Computed values

Crystal  Space group  Functional  Result
EuAcS2  P4/mmm  r²SCAN+rVV10  number of 3p electrons per sulfur atom in filled states 4.5; centroid of the occupied S 3p PDOS (EF = 0) -4.62 eV
K2NaHTe  P4/mmm  r²SCAN+rVV10  number of 5p electrons per tellurium atom in filled states 5.3; occupied Te 5p band center relative to the valence band maximum -0.70 eV
LaV2Fe9  R-3m  DFT-r2SCAN  number of 3d electrons per iron atom in filled states 6.7; centroid of the occupied Fe 3d PDOS (EF = 0) -2.59 eV
Tl2ThSnS4  P2/m  r²SCAN+rVV10  number of 6s electrons per thallium atom in filled states 1.9; occupied Tl 6s band center relative to the valence band maximum -4.95 eV; number of 6p electrons per thallium atom in filled states 0.9; number of 6d electrons per thorium atom in filled states 2.3; number of 5f electrons per thorium atom in filled states 0.6; occupied Th 5f band center relative to the valence band maximum -2.32 eV
Ba6AuZn2N  P21/c  DFT-r2SCAN  number of 2p electrons per nitrogen atom in filled states 4.8; centroid of the occupied N 2p PDOS (EF = 0) -1.96 eV
ditungsten pentoxide  Cmmm  r²SCAN+U  number of 5d electrons per tungsten atom in filled states 3.3; centroid of the occupied W 5d PDOS (EF = 0) -5.95 eV; number of 2p electrons per oxygen atom in filled states 4.9; centroid of the occupied O 2p PDOS (EF = 0) -5.78 eV
Ba3GaS4Br  Pnma  r²SCAN+rVV10  number of 5p electrons per barium atom in filled states 6.0; occupied Ba 5p band center relative to the valence band maximum -12.02 eV; number of 4s electrons per gallium atom in filled states 0.9; occupied Ga 4s band center relative to the valence band maximum -7.58 eV; number of 4p electrons per gallium atom in filled states 1.9; number of 3p electrons per sulfur atom in filled states 5.2
Y2Ir5InGa2  P4/mbm  DFT-r2SCAN  number of 4d electrons per yttrium atom in filled states 2.0; centroid of the occupied Y 4d PDOS (EF = 0) -2.89 eV; number of 5d electrons per iridium atom in filled states 8.1; centroid of the occupied Ir 5d PDOS (EF = 0) -2.41 eV; number of 5s electrons per indium atom in filled states 1.1; centroid of the occupied In 5s PDOS (EF = 0) -6.33 eV
YPO  Pnma  DFT-r2SCAN  number of 4d electrons per yttrium atom in filled states 1.5; centroid of the occupied Y 4d PDOS (EF = 0) -4.42 eV; number of 3p electrons per phosphorus atom in filled states 3.3; centroid of the occupied P 3p PDOS (EF = 0) -4.23 eV; number of 2p electrons per oxygen atom in filled states 4.9; centroid of the occupied O 2p PDOS (EF = 0) -4.75 eV
Ag3SiSe4  I-42m  r²SCAN+rVV10  number of 4d electrons per silver atom in filled states 9.8; centroid of the occupied Ag 4d PDOS (EF = 0) -3.56 eV; number of 3p electrons per silicon atom in filled states 2.3; number of 4p electrons per selenium atom in filled states 4.7; centroid of the occupied Se 4p PDOS (EF = 0) -2.95 eV
MnPdPt2  I4/mmm  DFT-r2SCAN  number of 3d electrons per manganese atom in filled states 5.4; centroid of the occupied Mn 3d PDOS (EF = 0) -3.01 eV; number of 4d electrons per palladium atom in filled states 9.3; centroid of the occupied Pd 4d PDOS (EF = 0) -2.95 eV; number of 5d electrons per platinum atom in filled states 9.1; centroid of the occupied Pt 5d PDOS (EF = 0) -3.16 eV
C8H12N8O5  P-1  r²SCAN+rVV10  number of 2p electrons per carbon atom in filled states 2.0; occupied C 2p band center relative to the valence band maximum -5.84 eV; number of 1s electrons per hydrogen atom in filled states 0.5; occupied H 1s band center relative to the valence band maximum -7.21 eV; number of 2p electrons per oxygen atom in filled states 4.8; occupied O 2p band center relative to the valence band maximum -3.03 eV
C18H34MgN4O14  P-1  r²SCAN+rVV10  number of 2p electrons per nitrogen atom in filled states 3.8; occupied N 2p band center relative to the valence band maximum -5.88 eV; number of 1s electrons per hydrogen atom in filled states 0.5; occupied H 1s band center relative to the valence band maximum -6.35 eV; number of 2p electrons per carbon atom in filled states 2.6; occupied C 2p band center relative to the valence band maximum -5.28 eV
Bi2Po2Se  R-3m  r²SCAN+rVV10  number of 6s electrons per bismuth atom in filled states 2.0; occupied Bi 6s band center relative to the valence band maximum -10.72 eV; number of 6p electrons per bismuth atom in filled states 2.6; number of 6p electrons per polonium atom in filled states 4.2; occupied Po 6p band center relative to the valence band maximum -2.24 eV; number of 4p electrons per selenium atom in filled states 4.6
Ti2PdSn  I4/mmm  DFT-r2SCAN  number of 5p electrons per tin atom in filled states 3.1; centroid of the occupied Sn 5p PDOS (EF = 0) -3.29 eV
BaZnSnS4  Fdd2  r²SCAN+rVV10  number of 5p electrons per tin atom in filled states 2.0; number of 3p electrons per sulfur atom in filled states 5.0; occupied S 3p band center relative to the valence band maximum -1.70 eV